DFT results

1. VSeTe, sheet: MS2 (remark: doubtful) valence band maximum below the vacuum level 5.6 eV